DFT results

When BaMg3O4 (Pm-3m) is calculated with vdW-DF2, the bulk modulus B0 is 98 GPa.
We ran DFT-PBEsol on Zr2MnVPt4 (Cmmm) (remark: doubtful) and found that its bulk modulus B0 is 189 GPa.
When hexagonal Zr2V (P6/mmm) is calculated with DFT-HSE06, the bulk modulus B0 is 80 GPa.
When tetragonal GaCd2AgSe4 (I-42m) is calculated with DFT (LDA), the bulk modulus B0 is 61 GPa.
When monoclinic Zn2Rb2OSeS (Cm) is calculated with HISS, the bulk modulus B0 is 33 GPa.
We ran GAM on Li3Ba2SrP3 (R32) and found that its bulk modulus B0 is 34 GPa.
When tetragonal Ru2NbTi (P4/mmm) is calculated with DFT-HSE06, the bulk modulus B0 is 255 GPa.
We ran SevenNet-0 (machine-learned potential) on tetragonal Pt2CoSc3 (P4/mmm) and found that its bulk modulus B0 is 121 GPa.
We ran DFT-r2SCAN on VCrNi10 (C2/m) (remark: doubtful) and found that its bulk modulus B0 is 206 GPa.
We ran DFT-PBEsol on monoclinic Ge4Se3S (Cm) and found that its bulk modulus B0 is 19 GPa.
When tetragonal Al2Hg2Sr (I4/mmm) is calculated with MACE-MPA-0 (machine-learned potential), the bulk modulus B0 is 53 GPa.
When orthorhombic Al4ScP3Se3 (Pmm2) is calculated with DFT-PBEsol, the bulk modulus B0 is 50 GPa.
We ran PET-OMat-S (machine-learned potential) on orthorhombic In5NAs4 (Imm2) and found that its bulk modulus B0 is 54 GPa.
When monoclinic Hg3MgSeTe3 (Cm) is calculated with MACE-MPA-0+D3(BJ) (machine-learned potential), the bulk modulus B0 is 40 GPa.
We ran DFT-PBEsol on rhombohedral VB3 (R-3m) and found that its bulk modulus B0 is 248 GPa.
When cubic GaCu7 (Fm-3m) is calculated with DFT-HSE06, the bulk modulus B0 is 128 GPa.
When half-Heusler IrTiSb is calculated with PET-OMAD-S+D3(BJ) (machine-learned potential), the bulk modulus B0 is 144 GPa.
When tetragonal Ga2In5P7 (I-4m2) is calculated with PET-OMAD-S (machine-learned potential), the bulk modulus B0 is 69 GPa.
When tetragonal NiZnYGe2 (I-4m2) is calculated with DFT-PBEsol, the bulk modulus B0 is 113 GPa.
When orthorhombic AlScSi (Cmcm) is calculated with DFT-HSE06, the bulk modulus B0 is 104 GPa.
We ran PET-MAD-S 1.6 (machine-learned potential) on tetragonal Bi2Sr2RbCs (P4mm) and found that its bulk modulus B0 is 13 GPa.
We ran PET-OMat-S (machine-learned potential) on monoclinic VRbOBr2Cl2 (C2) (remark: doubtful: it relaxed to a cell whose proportions differ from the given one's by over 8%) and found that its bulk modulus B0 is 5 GPa.
We ran DFT-PBEsol on monoclinic ZnLiNaSiSe4 (Pc) and found that its bulk modulus B0 is 34 GPa.
When Zr3As4 (I-43d) is calculated with DFT-PBEsol, the bulk modulus B0 is 127 GPa.